First-principles data

Formula & Space group & Case & Method & Remark & Result \\
\hline
reactant complex of the gas-phase ligand exchange ScCp2Cl + AlCl3 → ScCpCl2 + AlCpCl2 & - & singlet & PBE0-D3(BJ)//ωB97X-D3(BJ) & not checked against measurements & H$_{rel}$ (298 K, separated reactants as zero) -178.0 kJ/mol \\
amorphous InZnO_x (In/Zn = 1/2) & - & O atom (bonded to 1 In and 2 Zn; to 1 In and 3 Zn without the defect; 3.06 Å from the defect) at an O vacancy holding one H (charge -1; as H on metal; the missing O was bonded to 4 Zn; nearest metals Zn at 1.7 Å, Zn at 1.7 Å, Zn at 1.9 Å, Zn at 2.3 Å and Zn at 3.2 Å) & r²SCAN & not checked against measurements; a learned potential made the glass; it may ionize in a larger cell; metals trap two of the electrons, and in HSE06 such forms are almost never as stable as charge +1; without the cell's charged background, about 0.2 eV higher per unit of positive charge; with the core hole its sign may differ & initial-state chemical shift of the O 1s binding energy from its mean in the defect-free film -0.42 eV; O 1s binding energy shift in the initial-state approximation, relative to the same atom without the defect -0.10 eV \\
initially bare Si(111), with adatoms and rest atoms (2×2), after adsorbing 2.6 Cl per nm² & - & removal of one surface atom as SiCl(g), 1.53 nm² cell & rev-vdW-DF2//r²SCAN+rVV10 & not checked against measurements; a rebuilt layer, which a real surface needn't reach; an upper bound & lowest removal energy found among the sites, with any ligands supplied by the surface 4.58 eV \\
titanium(IV) carbide (TiC) & Fm$\bar{3}$m & sulfur trapped by the titanium vacancy, S next to 5 Ti and 6 C, host C displaced off the lattice sites & r²SCAN+rVV10 on rescaled r²SCAN geometries & not checked against measurements; the lowest interstitial has a host atom off its site, which may take a high barrier to reach; in the undisturbed crystal it would dissolve less, bind to vacancies much more strongly and perhaps move faster; the lone vacancy reconstructs, with host C displaced off the lattice sites & interstitial S–vacancy binding energy without zero-point correction (positive = attractive) 3.84 eV; trapping energy of interstitial sulfur at the vacancy (positive if trapping is favourable, including r2SCAN zero-point energy) 3.84 eV \\
(0001)-oriented 4H-SiC in which every outermost silicon atom carries one hydrogen atom & - & etch step (*C)3Si• + SF4(g) → (*C)3SiF + SF3(g) (the dangling bond taking F from SF4), 0.98 nm² cell & HSE06-D3(BJ)//r²SCAN+rVV10 & this method missed its lab check on barriers; on the hexagonally stacked one of this polytype's two terraces; semilocal DFT tends to lower or remove radicals' barriers & intrinsic activation barrier (referenced to the adsorbed reactants) 0.64 eV; E$_{TS}$ (relative to separated reactants) 0.29 eV; E$_a$,rev (from adsorbed products) 3.06 eV; max(E$_{later}$ − E$_{earlier}$) over all pairs of states on the reaction pathway, desorption included 0.64 eV \\
RuTi & Pm-3m & Sc on Ti's site, rich limits set by the pure elements or spontaneous vacancies, ignoring other compounds & r²SCAN & not checked against measurements & solution energy of Sc under Ru-rich conditions, relative to bulk Sc -1.40 eV; solution energy of Sc under Ti-rich conditions, relative to bulk Sc 0.30 eV \\
the aqueous oxidation of the Si-H bond of SiH2(NH2)-H (a cluster model of hydrogen-rich nitride or polysilazane) by HO2⁻ & - & 3 further explicit waters, etchant at 1 mol/L, multistep oxidation & r²SCAN-D4/SMD//B3LYP-D4 & this method missed its lab check; the change with temperature is unreliable; probably overstates the barrier, as another protonated group would leave first & log10 of the per-bond transition state theory rate in s⁻¹ at 80 °C in 1 M etchant 5.1 \\
*CH$_3$CH$_2$OH → *CH$_3$CHOH + *H on Ru(0001) predosed with chlorine to 5.9 atoms nm⁻² & - & 1.02 nm² cell & harmonic transition-state theory on RPBE//rev-vdW-DF2 & - & log10 k$_f$(200 °C) in s⁻¹ -0.1; log10 k$_f$(300 °C) in s⁻¹ 2.0; log10 k$_f$(400 °C) in s⁻¹ 3.5; lg(k$_{rev}$/s⁻¹) at 300 °C, site-normalised, unit coverages 9.1 \\
an antiparallel bilayer of MgBr2 on ZrSe2 sliding from AbC AcB to AbC BaC stacking & - & sites lettered from the bottom, anions in capitals, strained to a common lattice & HSE06-D3(BJ) on r²SCAN+rVV10 geometries & not checked against measurements & change in the electrostatic potential discontinuity, top-side minus bottom-side vacuum -32.5 mV; 2D ferroelectric polarization (half the magnitude of the out-of-plane dipole change per area on switching) 0.144 pC/m \\
an O vacancy with added 2 F near the interface of SiO2 on Si(001) (model 2) & - & 5.2 Å into the amorphous SiO2 from interface 1 & HSE & one site in one model & total spin magnetic moment (q = 0) 0.00 μB \\
amorphous-phase TiSi$_2$O$_6$ & - & one Ar atom, at one cell's bottleneck, in a ring of 1 Ti, 7 Si and 8 O atoms, centred 1.75 Å from the nearest atom of the undisturbed glass, closest contact Ar to O 2.66 Å & PBE0-D3(BJ) on r²SCAN+rVV10 geometries & not checked against measurements; a learned potential made the glass & permeation barrier (highest point on the lowest-barrier path through the glass, relative to the free gas) 1.32 eV; percolation barrier for diffusion through the glass, measured from the deepest site 1.45 eV \\
zircon-type hafnium(IV) silicate & - & Co incorporated on the Hf sublattice (Co$_{\mathrm{Hf}}$), charge 0, spin 5/2, about Cs symmetry, nucleus: O with 1 Si at 1.63 Å, 1 Co at 2.08 Å and 1 Hf at 2.25 Å, 2.08 Å from the atom with the most spin, mean of 2 alike & HSE & - & ¹⁷O principal hyperfine coupling constant (smallest in magnitude) -13.2 MHz; ¹⁷O A-tensor eigenvalue of intermediate magnitude -15.1 MHz; largest-magnitude principal value of the ¹⁷O hyperfine tensor -21.9 MHz; core-polarisation term of the isotropic ¹⁷O HFCC 2.60 MHz \\
amorphous In-Ga oxide (In:Ga = 2:1) & - & O atom (neighbours In at 2.13 Å (which has 6 O), In at 2.13 Å (6 O), In at 2.14 Å (5 O), In at 2.45 Å (6 O)), defect-free, quenched sample 7, 1 eV broadening, energy scale calibrated to ZnO's measured peak & LAK with a full core hole on r²SCAN geometries & such values missed their lab check; a learned potential made the glass & onset energy of the oxygen K-edge NEXAFS spectrum at the 0.25 Mb level 531.55 eV; O K-edge XAS centroid (528–548 eV) 538.38 eV; energy of the 1st of 3 peaks in the oxygen K-edge X-ray absorption spectrum 533.3 eV; energy of the 2nd of 3 peaks in the O K-edge XANES 536.5 eV; energy of the 3rd of 3 peaks in the O K-edge XAS spectrum 538.7 eV \\
amorphous In-Ga-Zn oxide (In:Ga:Zn = 2:1:3) & - & O atom (bonded to 1 In, 1 Ga and 2 Zn; 2.88 Å from the defect) at interstitial H (charge -1; as a hydroxyl; nearest metals Zn at 2.3 Å, Zn at 2.4 Å, Zn at 2.5 Å, Zn at 2.6 Å and In at 2.8 Å) & r²SCAN & such values missed their lab check; a learned potential made the glass; metals trap two of the electrons, and in HSE06 such forms are almost never as stable as charge +1; includes a lasting rearrangement of the glass & nuclear quadrupole coupling constant C_Q of ¹⁷O 3.18 MHz; EFG asymmetry parameter η 0.64 \\
ScAl & Pm$\bar{3}$m & Fe incorporated on the Al sublattice (Fe$_{\mathrm{Al}}$) & PBEsol on r²SCAN geometries & - & Fe magnetic moment 0.92 μB \\
splitting of surface-bound OH into adsorbed hydrogen and oxygen atoms on Al/Ru-terminated RuAl(110) & - & - & optB88-vdW//rev-vdW-DF2 & not checked against measurements & energy change of the surface reaction, each species adsorbed on its own -0.59 eV \\
ZrSiO4 & I41/amd & vacancy of O, net spin 0 μB at charge +2 and 1 μB at charge +1 & HISS & one charge is never the lowest (negative U); this method missed its lab check & (2+/+) CTL above the VBM 4.41 eV; (2+/+) CTL below the CBM 3.01 eV \\
amorphous InGaZnO4 & - & Zn atom (neighbours O at 1.96, 2.08 and 2.12 Å; H at 1.62 Å; nearest metal Zn at 2.88 Å; 1.62 Å from the defect) at an O vacancy with one H 4.0 Å away (charge -1; as H on metal; the missing O was bonded to 1 In, 1 Ga and 1 Zn; the metals nearest to the vacant site are Ga at 1.4 Å, In at 1.7 Å, Zn at 2.2 Å, Zn at 3.3 Å and In at 3.5 Å) & HSE06 ΔSCF on r²SCAN geometries & not checked against measurements; a learned potential made the glass; metals trap two of the electrons, and in HSE06 such forms are almost never as stable as charge +1; without the cell's charged background, about 0.2 eV higher per unit of positive charge & ΔBE(Zn 2p) relative to the Zn mean in the defect-free film 0.01 eV \\
the reaction N2H4* → NH2NH* + H* on Ir(211) precovered with 1.6 (MeCp) per nm² & - & 1.82 nm² cell & optB88-vdW//rev-vdW-DF2 & the same calculation in rev-vdW-DF2 missed its lab check on clean surfaces' barriers; any barrier to entering the layer is left out & E$_{TS}$ − E(gas-phase reactant) -0.99 eV \\
monoclinic HfO2 & P21/c & B on Hf's site, charge +3, B relaxed off the site, like an interstitial beside a vacancy, no free-carrier scattering, 1e20 defects/cm³, averaged over directions & r²SCAN + T-matrix and Boltzmann transport & this method missed its lab check on dopants that give free carriers; the defect's scattering is probably a little low; the host's anharmonic force constants fit less well than usual & k$_L$ (T = 200 K) 12.4 W/(m K); k$_L$ (T = 400 K) 7.25 W/(m K); k$_L$ (T = 600 K) 5.31 W/(m K) \\
otherwise H-covered InN(0001)-2×2 with N adatoms & - & reaction CH3* + H* → CH4(g) (recombinative desorption) at an adatom and the nearest rest atom (N-CH3 and In-H), 1.30 nm² cell & r²SCAN+rVV10 & not checked against measurements; a structure isn't fully relaxed & reaction energy to the separated products 1.51 eV; desorption energy of the volatile product 0.27 eV \\
Mo(110) surface with a 1/2 ML (2×1) oxygen overlayer in threefold sites & - & N atom (in C4H10N; bonded to 2 C, and to 2 Mo of the surface) of reacted Hf(NEt2)4 (split into C12H30HfN3 (on O) and C4H10N (on Mo)), coverage 0.55 per nm² & r²SCAN ΔSCF on r²SCAN+rVV10 geometries & not checked against measurements; other products may be lower & core-level N 1s binding-energy shift (relative to N bonded to 2 C and Hf in gaseous Hf(NEt2)4, after adding the adsorbate-free surface's work function) 0.55 eV; initial-state part of the N 1s shift (relative to N bonded to 2 C and Hf in gaseous Hf(NEt2)4, after adding the adsorbate-free surface's work function) 2.87 eV; final-state (screening) part of the N 1s shift (relative to N bonded to 2 C and Hf in gaseous Hf(NEt2)4, after adding the adsorbate-free surface's work function) -2.32 eV \\
reaction Ta(CH$_3$)$_3$Cl$_2$* + Si* → Ta(CH$_3$)$_3$Cl* + SiCl* on Si-terminated TaSi$_2$(10$\bar{1}$2) precovered with 11.8 Si per nm² & - & 1.53 nm² cell & optB88-vdW//rev-vdW-DF2 & the same calculation in rev-vdW-DF2 missed its lab check on clean surfaces' barriers; the surface itself rearranges; the saddle has no imaginary mode on a rigid slab; the barrier may be too low, as DFT didn't follow the whole path; DFT didn't follow the whole path & barrier height from the separately adsorbed reactants 1.34 eV \\
first transition state in the aqueous cleavage of the Sn-O bond of Sn(OH)3-OGa(OH)2(H2O) (a cluster model of an oxide of In, Ga, Zn or Sn, such as IGZO or ITO) by HF with H3O⁺ & - & 3 further explicit waters, etchant at 1 mol/L, its parts already together, a path on which the metal first binds the new group; at this point: Sn-F forms & ωB97M-V/SMD//B3LYP-D4 & - & Sn-O Wiberg bond order (bond to the leaving group) 0.39 \\
bilayer of BiTeI (Te-Bi-I from the bottom) on BiTeI (I-Bi-Te from the bottom) with its upper layer shifted 7/12 of the cell's long diagonal from AcB BaC stacking & - & sites lettered from the bottom, anions in capitals, AcB CbA is at 1/3 & r²SCAN+rVV10 & not checked against measurements & energy above the AcB CbA stacking 1.06 meV per unit cell; vertical distance between the nearest atomic planes of adjacent layers 3.278 angstrom \\
isolated Pt_ad on Rh(111) (biaxial tension, ε = 1.5%) & - & - & transition-state theory on r²SCAN+rVV10 with PBEsol's prefactor & not checked against measurements; the slab's magnetism may be an artefact & k$_{hop}$ per path along the easiest direction (T = 25 °C) 8.2e+08 s⁻¹; k$_{hop}$ per path along the easiest direction (T = 100 °C) 3.7e+09 s⁻¹; k$_{hop}$ per path along the easiest direction (T = 250 °C) 2e+10 s⁻¹; k$_{hop}$ per path along the easiest direction (T = 400 °C) 5.3e+10 s⁻¹ \\
reduction of aqueous [TiF$_3$(OH)(H$_2$O)$_2$] by one electron and one H⁺ to give [TiF$_3$(H$_2$O)$_3$] & - & - & r²SCAN-D4/SMD//B3LYP-D4 with 12 explicit outer waters & the method's mean absolute error on like measurements is 0.30 V & standard half-cell reduction potential versus SHE -0.48 V \\
reaction Ni(Me-amd)2(g) + 1/3 Si3H8(g) → NiSi(s) + 2 CH3NC(CH3)NCH2(g) + 7/3 H2(g) & - & Me-amd: N,N'-dimethylacetamidinate & CCSD(T) with measured sublimation enthalpies and rev-vdW-DF2's formation energy of the solid & - & ΔH_298K for the reaction 0.46 eV \\
amorphous oxide with a metal composition of In:Ga:Zn = 5:1:6 & - & O atom (bonded to 2 In and 1 Zn; 2.92 Å from the defect) at an O vacancy (charge +2; the missing O was bonded to 2 In and 1 Ga; nearest metals Ga at 1.8 Å, In at 2.4 Å, In at 2.6 Å, Zn at 3.2 Å and In at 3.5 Å) & r²SCAN & such values missed their lab check; a learned potential made the glass & nuclear quadrupole coupling constant C_Q of ¹⁷O 4.10 MHz; EFG asymmetry parameter η 0.79 \\
clean Ge(001)-(2×1) & - & reaction PH2C(CH3)3(g) → PHC(CH3)3* + H* (dissociative adsorption) at neighbouring atoms of two dimers in one row (bare Ge and bare Ge), 2.56 nm² cell & r²SCAN+rVV10 & - & d(P–Ge) at the TS (bond formed) 2.34 angstrom; d(H–Ge) at the TS (bond formed) 1.75 angstrom; R(P-H) in the transition-state geometry, bond broken 1.91 angstrom; lower bound on the imaginary mode frequency at the first-order saddle point 792 1/cm \\
Nb4N3 & I4/mmm & Ge on Nb's site, the lowest of the inequivalent sites, rich limits set by the pure elements or spontaneous vacancies, ignoring other compounds & optB86b-vdW on r²SCAN geometries & not checked against measurements & solution energy of Ge under Nb-rich conditions, relative to bulk Ge 2.99 eV; solution energy of Ge under N-rich conditions, relative to bulk Ge 0.98 eV \\
anatase titanium(IV) oxide & I4$_1$/amd & vanadium incorporated on the Ti sublattice, charge -1, spin 1, about C2v symmetry, nucleus: Ti with 6 O at 1.93 to 2.01 Å, 3.0 Å from the atom with the most spin, mean of 2 alike & PBEsol on HSE06 geometries & not checked against measurements & ⁴⁷Ti quadrupolar coupling constant 2.11 MHz \\